Crystal & Symmetry & Case & Method & Remark & Result \\
\hline
Ag diffusion along the coincidence interface of Cu(111) with O-terminated α-quartz SiO2(0001) & - & matched at 4:1 surface cells, rotated by 0°, SiO2 strained by 2.8% and 2.8% & r2SCAN & this method missed its lab check; an idealized interface & activation energy for diffusion along [-101] (including any defect formation energy) 1.29 eV; activation energy for diffusion along [1-21] (including any defect formation energy) 1.29 eV; minimum activation energy over directions, referenced to bulk diffusion -0.51 eV; activation energy in the easiest direction minus the bulk value, plus the segregation energy -0.87 eV \\
RuAl(110)/Pca2_1-Hf0.5Zr0.5O2(001)/RuAl(110) heterostructure under short-circuit boundary conditions & - & 8 cation planes thick, ordered alloy, CsCl-type RuAl strained to fit the film, abrupt single-domain model, polarization counted from cubic fluorite, with 1/2 O removed and 1/2 F added for each outermost cation at its top interface, polarized away from the top interface & RPBE on r2SCAN+rVV10 geometries & not checked against measurements & ΔΦ_Bn (top interface, vs. stoichiometric interface) -0.10 eV \\
AlHI2* on Al-terminated NiAl(100) & - & - & detailed balance with unit sticking on rev-vdW-DF2 & this method missed its lab check on binding energies & log10(k_d/s⁻¹) for desorption at 200 °C -13.2; log10(k_d/s⁻¹) for desorption at 300 °C -8.0; log10(k_d/s⁻¹) for desorption at 400 °C -4.3 \\
HF-mediated Si–N bond cleavage in the SiF3-NHSi(NH2)3 cluster model of SiN_x in water & - & associative attack at 1 molar etchant, with 3 more water molecules included explicitly & ωB97M-V/SMD//B3LYP-D4 & this method missed its lab check & relative electronic energy of the pre-reactive complex (separated reactants set to zero) -52.3 kJ mol⁻¹; electronic energy of the first saddle point (Si–F bond formation) measured from the separated reactants -48.6 kJ mol⁻¹; electronic energy of adduct IM1 with respect to the separated reactants -122.7 kJ mol⁻¹; E_elec of the Si–O bond-forming transition state TS2 relative to the sum of the isolated reactant energies -89.8 kJ mol⁻¹; E_el(INT2, adduct) − E_el(separated reactants) -106.0 kJ mol⁻¹; ΔE_el for separated reactants → TS3 (2 H transferred) -71.7 kJ mol⁻¹ \\
amorphous Ga2O3 & - & Ga atom (bonded to 4 O; 3.38 Å from the defect) at interstitial H (charge -1; as a hydroxyl; nearest metals Ga at 2.3 Å, Ga at 2.3 Å, Ga at 2.4 Å, Ga at 2.5 Å and Ga at 2.9 Å) & HSE06 on r2SCAN geometries & such values missed their lab check; a learned potential made the glass; metals trap two of the electrons; includes a lasting rearrangement of the glass & ⁷¹Ga QCC (C_Q) -17.8 MHz \\
alpha-Al2O3 & - & N_O–Ga_Al, ground-state configuration in each charge state & DD-r2SCAN & not checked against measurements & (−/0) defect level above the top of the valence band 3.93 eV; pressure derivative of the (0/-1) level position above the valence-band maximum 5 meV/GPa; pressure coefficient of the (0/-1) transition level relative to the conduction band, as depth below the CBM 45 meV/GPa \\
the aqueous cleavage of the Si-Ge bond of Si(GeH3)(OH)2-GeH3 (a cluster model of SiGe) by water & - & no further explicit waters, etchant at 1 mol/L, direct path with no adduct & LC-ωPBE-D3(BJ)/SMD//B3LYP-D4 & this method missed its lab check & ΔG of the reactant complex vs. separated reactants (25 °C) 7.1 kJ mol⁻¹; free energy of activation (ΔG‡) measured from the separate reactants for Si-Ge bond rupture accompanied by Si-O bond formation and hydrogen transfer at 25 °C 143.0 kJ mol⁻¹; G_rel of the product complex (25 °C, reference: infinitely separated reactants) -80.6 kJ mol⁻¹ \\
organosilica glass (SiCOH) with equimolar CH3 and Si (model composition Si22C22O33H66) & - & reaction Si-CH3 + CH3OH → Si-OCH3 + CH4 of one molecule with one Si-CH3 bond, product configuration for scission of one 1.86 Å bond selected as typical, originally with 2 O and 2 C on the attacked Si and 3 H and 1 Si on the outgoing C, whose other bonds lay at 110°, 111° and 112° to it & r2SCAN+rVV10 & the glass is a bond-switching model & distance from the molecule-derived O to the attacked Si site 1.64 angstrom \\
TiSi2 & Cmcm & free-standing 0.8 nm thick (110) film, 14 atomic layers, both faces Si-terminated and cut 0.40 Å above the next Si layer, 300 K, current along [1-10] & RPBE on rescaled r2SCAN geometries & not checked against measurements & ballistic conductance per unit width 4.12 G₀/nm; specific ballistic conductance G_b/A 0.397 ×10¹⁵ S/m²; bulk-normalized ballistic conductance per area 1.67; conductivity relative to bulk at the same constant relaxation time 1.22 \\
Si3N4(0001) (β phase, NH2: 6.0 nm⁻², NH: 6.0 nm⁻²) & - & O atom (in a molecule with no bond to the surface; bonded to H and C; donating an H bond to O) of intact adsorbed 2,2,6,6-tetramethyl-3,5-heptanedione (enol), adsorbed at an areal density of 0.67/nm² & PBEsol ΔSCF on r2SCAN+rVV10 geometries & its lab check passed, but had no case like this & O 1s BE (vs. E_vac of the adsorbate-free surface, one-point calibration to experiment) 537.65 eV \\
bare hexagonal La2O3(0001) surface & - & C atom (bonded to 3 H and N; one of 4 alike) of intact adsorbed SiMe2(NMe2)2, adsorbed at an areal density of 0.83/nm² & r2SCAN ΔSCF on r2SCAN+rVV10 geometries & its lab check passed, but had no case like this; a little less sure, as it converged slowly & C 1s BE (vs. E_vac of the adsorbate-free surface, one-point calibration to experiment) 289.74 eV \\
Hf substituting for Mo near the interface of amorphous HfO2 on single-layer MoS2 & - & 3.0 Å into the 2D MoS2 monolayer from interface 2, 6 S nearest neighbours & r2SCAN+rVV10 & one site in one model; shallow levels aren't counted; a broken-symmetry spin state & energetically favored charge state with E_F at the top of the valence band of monolayer MoS2 0.00 e; charge state with the lowest formation energy for E_F at the CBM of ML MoS2 -2 e \\